DFT results

With MACE-MPA-0 (machine-learned potential), we obtain for NiAs-type magnesium telluride (No. 194) (sheared by +4.5% between the [1-100] and [11-20] axes) an energy relative to the unstrained cell of 3.652 meV/atom and a shear stress of 0.977 GPa.

With r2SCAN+D3(BJ), we obtain for TiPtS2Se2 (P3m1) (-1% uniaxial strain along [1-100]) an energy relative to the unstrained cell of 0.835 meV/atom and a uniaxial stress, positive in tension of -1.275 GPa.

Calculations on ScAl5N6 (No. 156) ((0001) in-plane biaxial strain of +3%) with PET-OMAD-S (machine-learned potential) yield an energy relative to the unstrained cell of 20.77 meV/atom and a mean in-plane stress, positive in tension of 9.450 GPa.

With r2SCAN+D3(BJ), we obtain for baddeleyite-type NbNO ((010) in-plane biaxial strain of +1.5%) an energy relative to the unstrained cell of 6.885 meV/atom and a mean in-plane stress, positive in tension of 6.807 GPa.

With DFT-LDA, we obtain for In3AlSb3As (No. 8) (uniaxial strain ε = -1.5% along [100]) an energy relative to the unstrained cell of 1.510 meV/atom and a uniaxial stress, positive in tension of -1.023 GPa.

With SevenNet-0 (machine-learned potential), we obtain for C15 ZrCo2 (No. 227) (uniaxial strain ε = -0.8% along [001]) an energy relative to the unstrained cell of 0.288 meV/atom and a uniaxial stress, positive in tension of -0.843 GPa.

Calculations on RuGa2 (No. 70) ((100) in-plane biaxial strain of -1%) with r2SCAN-L yield an energy relative to the unstrained cell of 3.729 meV/atom and a mean in-plane stress, positive in tension of -3.589 GPa.

With PET-OMat-S+D3(BJ) (machine-learned potential), we obtain for Li2TeIBr5 (No. 8) (uniaxial strain ε = +1% along [100]) an energy relative to the unstrained cell of 0.338 meV/atom and a uniaxial stress, positive in tension of 0.384 GPa.